We ran LAK on r2SCAN geometries on AlN (space group P63mc) doped with 1.3×10²¹ cm⁻³ C (2.78% of the Al sublattice) (periodic neutral doping, host r2SCAN lattice, single mirror plane at the site, without spin-orbit coupling) (remark: not checked against measurements; one dopant per cell can't show mixed charge states) and found that its number of free carriers per dopant in the host's bands is 0.00.
When ZnO (space group P63mc) doped with 2.6×10²¹ cm⁻³ Hf (6.25% of the Zn sublattice) (periodic dopant array, charge state q = 0, cell fixed to the undoped r2SCAN lattice, local symmetry 3m, no SOC) is calculated with TASK on r2SCAN geometries (remark: not checked against measurements; another form is close in energy, and other methods may prefer it), the band velocity relative to the undoped band's (corrected for the array's band folding, at the Fermi surface) is 0.91, the spectral weight kept by the unfolded band (at the Fermi surface) is 73 %, the share of the band on Hf (at the Fermi surface) is 4.0 % and the share of the band on the replaced atom before doping (at the Fermi surface) is 2.6 %.
We ran HSE06 on r2SCAN+rVV10 geometries on a 6-layer stack of WS2 in AbA BcB AbA BcB CaC BcB stacking (sites lettered from the bottom, anions in capitals) (remark: not checked against measurements) and found that its share of the valence band maximum on layer 6 from the bottom is 7 %, its conduction band minimum relative to the vacuum above (at K) is -3.854 eV, its share of the conduction band minimum on layer 1 from the bottom is 0.00 %, its share of the conduction band minimum on layer 2 from the bottom is 0.00 %, its share of the conduction band minimum on layer 3 from the bottom is 100 % and its share of the conduction band minimum on layer 4 from the bottom is 0.00 %.
When a Hf atom (in C7H14HfN3; bonded to 3 N and 5 C, and to O of the surface) of the adsorbed product of the step O-Hf(C5H5)(NMe2)2* + N2H4 → O-Hf(C5H5)(NMe2)(NHNH2)* + HNMe2 (earlier: HfCp(NMe2)3 binds at O-H and loses NMe2 as HNMe2) on α-cristobalite SiO2(101) with 4.9 single silanols per nm² (coverage 0.61 per nm²) is calculated with HSE06 ΔSCF on r2SCAN+rVV10 geometries (remark: not checked against measurements; the product may have lower forms; less sure for a transition metal in a compound), the core-level Hf 4f7/2 binding-energy shift (relative to Hf bonded to 3 N and 5 C in gaseous HfCp(NMe2)3) is 1.22 eV.